According to r2SCAN meta-GGA, a neutral Al_B center (site 1 of 3) in Ga3Al2B3P8 (P222) (32-atom cell, chemical potentials of the pure elements) has a defect formation energy of -1.77 eV.
According to r2SCAN meta-GGA, a neutral rubidium-on-potassium antisite in rubidium potassium iodide RbK₂I₃ (P3̄m1) (24-atom cell, from the pure elements) has a defect formation energy of -0.02 eV.
According to OFR2, a neutral V_Ir center (next to 12 Ir) in W-Ir compound WIr7 (Fm-3m) (32-atom host supercell, Ir-rich regime) (remark: doubtful: it includes the strain energy of another functional's geometry) has a defect formation energy of 1.99 eV.
At the DFT (PBEsol) level, a neutral V_Pt center (site 1 of 4) in hafnium platinum antimonide Hf2Pt9Sb (P4/mmm) (24-atom cell, chemical potentials of the pure elements) shows a defect formation energy of 0.64 eV.
According to GAM, a neutral V_Ga center in Mg-In-Ga compound Mg2InGa (P4/mmm) (32-atom cell, chemical potentials of the pure elements) has a defect formation energy of 1.78 eV.
According to WC, a neutral V_Si center (next to 4 Mo, 5 Si and 1 W) in niobium tungsten molybdenum silicide NbWMo2Si8 (I4/mmm) (24-atom cell, chemical potentials of the pure elements) (remark: doubtful: it includes the strain energy of another functional's geometry) has a defect formation energy of 3.27 eV.
According to r2SCAN meta-GGA, a neutral V_Ga center (5-fold site) in Y-Au-Zn-Ga compound Y2Au4ZnGa3 (P-4m2) (30-atom cell, chemical potentials of the pure elements) has a defect formation energy of 1.20 eV.
At the BEEF-vdW level, a neutral O interstitial in LaCr2Si2C (P4/mmm) (24-atom cell, from the pure elements) (remark: doubtful: it includes the strain energy of another functional's geometry) shows a defect formation energy of -1.62 eV.
At the DFT-LDA level, a neutral Pu_In center in Pu-Ni-In compound Pu2Ni2In (P4/mbm) (30-atom cell, chemical potentials of the pure elements) (remark: not the ground state; doubtful: it includes the strain energy of another functional's geometry) shows a defect formation energy of 0.76 eV.
According to HSE06 hybrid DFT, a neutral O vacancy (site 1 of 3) in GeSi4O10 (F222) (30-atom cell, from the pure elements) (remark: doubtful: two programs disagree under PBEsol) has a defect formation energy of 4.70 eV.
According to r2SCAN meta-GGA, a neutral N_i center in tantalum germanide Ta2Ge (I4/mcm) (24-atom host supercell, Ta-rich regime) has a defect formation energy of -0.48 eV.
According to DFT (PBEsol), a neutral As_Ga center (site 1 of 4) in Ga2AlN2As (Pm) (24-atom cell, chemical potentials of the pure elements) has a defect formation energy of 2.52 eV.
At the r2SCAN meta-GGA level, a neutral N vacancy in Zr8N2O (C2/m) (33-atom cell, from the pure elements) shows a defect formation energy of 4.50 eV.
According to HSE06 hybrid DFT, a neutral V_S center in Li2PbSnS2Se2 (C2) (32-atom cell, chemical potentials of the pure elements) (remark: doubtful: it includes the strain energy of another functional's geometry) has a defect formation energy of 1.46 eV.
According to HSE06 hybrid DFT, a neutral Nb vacancy in LaNb2Ni9 (C2/m) (36-atom cell, from the pure elements) (remark: doubtful: it includes the strain energy of another functional's geometry) has a defect formation energy of 1.64 eV.
At the r2SCAN meta-GGA level, a neutral Se interstitial in Co4AgSe8 (I-4m2) (26-atom cell, from the pure elements) shows a defect formation energy of 0.78 eV.